{"formula": "hexagonal K2VGe3O9", "sg": "P63/m", "xc": "DFT (r2SCAN)", "maximum local spin moment [Bohr magnetons]": 0.980}
{"formula": "monoclinic Ti3VO8 (titanium vanadium oxide)", "sg": "C2/m", "case": "+5.4% shear strain between [010] and [100]", "xc": "DFT (PBE)", "maximum local spin moment [Bohr magnetons]": 0.875, "E_strain [meV per atom]": 10.23, "shear stress τ [GPa]": 5.888}
{"formula": "cubic Ba2CaOsO6 (barium calcium osmium oxide)", "sg": "Fm-3m", "case": "at 3 GPa", "xc": "HSEsol", "maximum local spin moment [Bohr magnetons]": 0.919}
{"formula": "rhombohedral Bi2FeAlO6 (bismuth iron aluminum oxide)", "sg": "R3", "case": "+2.4% uniaxial strain along [1-100]", "xc": "RPBE", "remark": "not the ground state", "maximum local spin moment [Bohr magnetons]": 3.703}